Simulation summary

[r2SCAN] a-InGaZnO4 (low density, 5.24 g/cc), O atom (bonded to 1 In, 1 Ga and 1 Zn; 3.36 Å from the defect) at interstitial H (charge -1; as a hydroxyl; nearest metals Zn at 2.7 Å, In at 2.8 Å, Ga at 2.8 Å, In at 3.0 Å and Zn at 3.1 Å) (remark: not checked against measurements; a learned potential made the glass; metals trap two of the electrons, and in HSE06 such forms are almost never as stable as charge +1; includes a lasting rearrangement of the glass; without the cell's charged background, about 0.2 eV higher per unit of positive charge; with the core hole its sign may differ): initial-state O 1s core-level shift (CLS) from the mean O binding energy in the defect-free film = -0.07 eV, initial-state O 1s core-level binding energy shift relative to the same atom in the defect-free structure = -0.17 eV